Simulation summary

We ran PBEsol on SeSi3O8 in C2 and found that its density is 2.792 g/cm^3, its nearest-neighbor distance averaged over all atoms is 1.639 Å, its lattice parameter a is 7.400 Å, its b-axis length is 6.215 Å, its lattice parameter c is 7.575 Å and its lattice parameter β (conventional cell) is 96.17 °. We ran PBEsol on A15 Mo3Ga in Pm-3n (-1.2% equibiaxial strain in (110)) and found that its density is 10.15 g/cm^3, its nearest-neighbor distance averaged over all atoms is 2.513 Å, its shortest bond length from Ga to its first coordination sphere is 2.721 Å, its longest Ga bond length in the first coordination shell is 2.765 Å and its relative change in the (110) interplanar spacing is 1.006 %. When WCo2Al in Fm-3m (alternating spin-up and spin-down (111) planes) is calculated with PBEsol, the density is 11.09 g/cm^3 and the nearest-neighbor distance averaged over all atoms is 2.519 Å. When MoReSn2Te8 in P3m1 is calculated with rev-vdW-DF2, the density is 7.584 g/cm^3, the nearest-neighbor distance averaged over all atoms is 2.896 Å, the lattice parameter a is 3.671 Å, the lattice parameter c is 28.91 Å and the mean distance between the tellurium site and the 3 closest atoms is 2.899 Å. We ran PBEsol on cesium copper trichloride in C2221 and found that its density is 3.905 g/cm^3, its nearest-neighbor distance averaged over all atoms is 2.486 Å, its lattice parameter a is 7.234 Å, its b-axis length is 12.00 Å, its lattice parameter c is 11.86 Å and its average distance from the Cl site to the atoms in its nearest-neighbour shell is 2.275 Å. We ran PBEsol on Mn6SiSnC2 in P4/mmm and found that its density is 7.722 g/cm^3, its nearest-neighbor distance averaged over all atoms is 2.037 Å, its lattice parameter a is 5.349 Å, its lattice parameter c is 3.762 Å and its mean distance between the silicon site and the 12 closest atoms is 2.627 Å. We ran LDA on cubic hafnium oxide in Fm-3m and found that its density is 11.29 g/cm^3. Experiment gives HfO2 (Fm-3m) a density of 10.3 g/cm³ (fluorite, high-temperature phase). When fluorite-type cobalt disilicide (+0.8% equibiaxial strain in (110)) is calculated with LDA, the density is 5.131 g/cm^3, the nearest-neighbor distance averaged over all atoms is 2.291 Å, the shortest bond length from Co to its first coordination sphere is 2.291 Å, the longest Co bond length in the first coordination shell is 2.300 Å and the relative change in the (110) interplanar spacing is -0.723 %. Experiment gives unstrained CoSi2 (Fm-3m) a density of 4.9 g/cm³ (300 K). We ran PBEsol on KTl2AsO4 in I-42m and found that its density is 6.334 g/cm^3, its nearest-neighbor distance averaged over all atoms is 2.087 Å, its lattice parameter a is 6.702 Å, its lattice parameter c is 6.850 Å and its mean distance between the thallium site and the 4 closest atoms is 2.660 Å. When Sr2ScNbO6 in Pmm2 is calculated with PBEsol, the density is 5.146 g/cm^3, the nearest-neighbor distance averaged over all atoms is 2.093 Å, the lattice parameter a is 4.020 Å, the b-axis length is 8.070 Å, the lattice parameter c is 4.069 Å and the mean distance between the scandium site and the 5 closest atoms is 2.042 Å. When Al4NAs3 in R3m is calculated with PBE, the density is 3.586 g/cm^3, the nearest-neighbor distance averaged over all atoms is 2.261 Å, the lattice parameter a is 3.838 Å, the lattice parameter c is 37.76 Å and the average distance from the Al site to the atoms in its nearest-neighbour shell is 2.346 Å. When Nb2MnCo3 in P63/mmc is calculated with PBEsol, the density is 9.313 g/cm^3, the nearest-neighbor distance averaged over all atoms is 2.482 Å, the lattice parameter a is 4.748 Å, the lattice parameter c is 7.627 Å and the mean distance between the manganese site and the 6 closest atoms is 2.360 Å. We ran PBE on Ga4P3Sb in Amm2 and found that its density is 4.451 g/cm^3, its nearest-neighbor distance averaged over all atoms is 2.421 Å, its lattice parameter a is 4.016 Å, its b-axis length is 8.052 Å, its lattice parameter c is 11.39 Å and its mean distance between the gallium site and the 4 closest atoms is 2.466 Å. We ran PBEsol on LiBiHf2O6 in I-42m and found that its density is 8.676 g/cm^3, its nearest-neighbor distance averaged over all atoms is 2.139 Å, its lattice parameter a is 5.596 Å, its lattice parameter c is 8.177 Å and its mean distance between the lithium site and the 8 closest atoms is 2.676 Å. When HgCl in Fm-3m is calculated with r2SCAN+D3(BJ) (remark: doubtful), the density is 7.625 g/cm^3. Experimentally, HgCl (calomel, I4/mmm) has a density of 7.166 g/cm³ (299 K, X-ray diffraction). We ran PBE on ordered Hf0.25Ti0.75O2 in Immm and found that its density is 5.568 g/cm^3, its nearest-neighbor distance averaged over all atoms is 1.971 Å, its lattice parameter a is 6.629 Å, its b-axis length is 6.669 Å and its lattice parameter c is 12.14 Å.